Computed values

[r²SCAN] Σ55 (9-52)[11-2] symmetric tilt grain boundary in fcc Al (remark: not checked against measurements): work of separation to the crystal's plain, relaxed faces = 1.61 J/m², work of cleaving the perfect crystal on the boundary's planes = 2.26 J/m²
[r2SCAN+rVV10] methylated amorphous SiO2 (a model of SiOCH), with 2.8 Si-CH3 and 1.4 OH per nm², reaction O-[C3H9Si]* + MoCl5 → O-MoCl4* + [C3H9Si]Cl at a full inhibitor layer of (dimethylamino)trimethylsilane (bound by SiMe3(NMe2) + H* → SiC3H9* + C2H7N; 0.7 per nm²), 1.45 nm² cell (remark: one patch of a glass that a learned potential made; the slab may have a lower form): Bader charge of the reacting O atom at the transition state = -1.49 e, Bader charge of the reacting Si atom at the transition state = 2.85 e, Bader charge of the reacting Mo atom at the transition state = 2.19 e, Bader charge of the reacting Cl atom at the transition state = -0.56 e
[r²SCAN] amorphous InGaZnO4, In atom (with a share of the trapped electrons; neighbours O at 2.17, 2.19, 2.26, 2.30 and 2.31 Å; nearest metal In at 2.97 Å; 3.21 Å from the defect) at interstitial H (charge -1; as a hydroxyl; nearest metals Ga at 2.5 Å, Ga at 2.5 Å, Ga at 2.8 Å, Ga at 2.9 Å and In at 3.0 Å) (remark: not checked against measurements; a learned potential made the glass; metals trap two of the electrons, and in HSE06 such forms are almost never as stable as charge +1; includes a lasting rearrangement of the glass; without the cell's charged background, about 0.2 eV higher per unit of positive charge; with the core hole its sign may differ): initial-state In 1s binding-energy shift (relative to its element's mean in the defect-free film) = 0.31 eV, initial-state In 1s binding-energy shift (relative to the same atom without the defect) = 0.46 eV
[rev-vdW-DF2] SiBr2CH3(a) → SiBrCH3(a) + Br(a) on the W(110) facet (remark: not checked against measurements): reaction energy (each species adsorbed separately) = 1.82 eV
[HSE06-D3(BJ)//r2SCAN+rVV10] hydrogen-terminated Si(001)-2×1 surface with SB steps in the non-rebonded configuration, reaction SiH2(g) + H* → SiH3* (insertion in a surface bond) at a surface Si atom at a step's edge, cell cross-section 4.73 nm² parallel to the surface (remark: not checked against measurements; a structure isn't fully relaxed): adsorption energy before reaction (negative if bound) = -1.26 eV, reaction energy (from the separated reactants to the product) = -2.91 eV
[r²SCAN] Mn in hcp Ru at the symmetric tilt grain boundary with boundary plane (10-12) and rotation axis [1-210], one segregated atom for every 0.69 nm² of boundary (remark: this method missed its lab check): segregation energy from a substitutional site in bulk Ru (negative if bound) (most stable site) = -0.38 eV
[r2SCAN ΔSCF] alpha-aluminum oxide [R-3c, No. 167], Cl at the O position complexed with F at the O position (ClO–FO), charge 0, atom: Al with 2 O at 1.80 to 1.86 Å, 1 F at 1.88 Å and 1 Cl at 2.23 Å, 1.3 Å from the defect (remark: such values missed their lab check, which had only other elements): core-level Al 2p binding-energy shift (relative to the perfect crystal) = -0.96 eV, initial-state part of the Al 2p shift (relative to the perfect crystal) = -0.42 eV, final-state (screening) part of the Al 2p shift (relative to the perfect crystal) = -0.54 eV
[r2SCAN+rVV10] (0001) surface of β-Si3N4 bearing 6.0 NH2 and 6.0 NH per square nanometer, gain peak (mostly the N-H stretch of weakly hydrogen-bonded NH2 bonded to Hf and Si; the lower in wavenumber of 2 such) in the infrared difference spectrum (after less before, reacting groups only, field normal to the surface, 20 cm-1 line width) of the step N-HfCl3* + NH3 → N-HfCl2(NH2)* + HCl (earlier: HfCl4 binds at N-H and loses Cl as HCl), cell covering 1.5 square nanometres (remark: not checked against measurements; the product may have lower forms): infrared intensity gained (per cell, as that of one line of the same height) = 27 km/mol
[HSE06] Si(001)–Si3N4 interface, Si atom (bonded to 1 H at 1.52 Å and 4 N at 1.80 to 1.92 Å; bonded to the added H; 1.5 Å into the amorphous Si3N4 from the interface) at interstitial H (charge -1; 1.1 Å into the amorphous Si3N4 from the interface) in a stack (remark: one small model of the interface): intrinsic-atomic-orbital (IAO) charge of Si (ground state) = 1.22 e
[PBEsol on HSE06 geometries] hafnia (HfO2) [Pca21, No. 29], N at the O position (NO), charge +2, spin 1/2, on the O site with 3 Hf at a mean 2.10 Å, about C1 symmetry, nucleus: Hf with 6 O at 1.99 to 2.28 Å and 1 N at 2.10 Å, 2.1 Å from the atom with the most spin (remark: the electron may be partly the host's own; the isotropic part lacks core polarization): isotropic ¹⁷⁷Hf hyperfine coupling a = -13.6 MHz, axial ¹⁷⁷Hf hyperfine coupling b (A∥ = a + 2b) = 2.31 MHz
[HSE06 (relaxed in HSE06)] fluorine incorporated in place of oxygen in an amorphous oxide of In, Ga and Zn in the atomic ratio 1:3:6, original site bonds O–Ga 1.83 Å, O–Zn 2.04 Å, O–In 2.13 Å, EF = E_CBM, chemical potentials from ½F2 and ½O2 (remark: a learned potential made the glass; not checked against measurements; one site in one model): formation energy (charge +1) = -0.53 eV, formation energy (charge -1) = 0.26 eV